DFT results

We ran r2SCAN meta-GGA on interstitial Co in TaTiSi (Fddd, #70) and found that its binding energy of one added Co atom is -2.43 eV, its volume that one added Co atom takes up is 10.7 Å³ and its change of the cell's net moment with one Co atom added is 0.00 μB.

When interstitial Co in Sc4Bi3Te (Cmmm) is calculated with r2SCAN+rVV10 (remark: sensitive to the k-mesh), the binding energy of one added Co atom is -0.61 eV.

When interstitial Co in V₂TaC₂ (R3̄m, #166) is calculated with r2SCAN meta-GGA, the binding energy of one added Co atom is -1.94 eV, the volume that one added Co atom takes up is 10.6 Å³ and the change of the cell's net moment with one Co atom added is 0.00 μB.

We ran r2SCAN meta-GGA on interstitial Co in orthorhombic Ru₂Ge₃ and found that its binding energy of one added Co atom is -1.80 eV, its volume that one added Co atom takes up is 9.1 Å³ and its change of the cell's net moment with one Co atom added is 1 μB.

When interstitial Co in Ti₅HfC₄ (C2/m, #12) is calculated with r2SCAN meta-GGA, the binding energy of one added Co atom is -1.61 eV, the volume that one added Co atom takes up is 8.5 Å³ and the change of the cell's net moment with one Co atom added is 0.00 μB.

We ran r2SCAN+rVV10 on interstitial Co in Zn₃Te₂Se (Cc, #9) and found that its binding energy of one added Co atom is -2.82 eV, its volume that one added Co atom takes up is 10.0 Å³ and its change of the cell's net moment with one Co atom added is 1 μB.

When interstitial Co in In₄As₃P (P4̄3m, #215) is calculated with r2SCAN+rVV10 (remark: may include the filling of a band), the binding energy of one added Co atom is -2.53 eV.

We ran DFT (PBEsol) on interstitial Co in Ti₄N₅ (I4/m, #87) and found that its binding energy of one added Co atom is 0.61 eV, its volume that one added Co atom takes up is 0.5 Å³ and its change of the cell's net moment with one Co atom added is 1.21 μB.